First-principles data

monoclinic ZrSiGeO6 [P2] was studied in revPBE (remark: doubtful: it includes the strain energy of another functional's geometry), where its formation energy referenced to the C222 phases of ZrSi2O6 and ZrGe2O6 equals 6.47 meV/atom.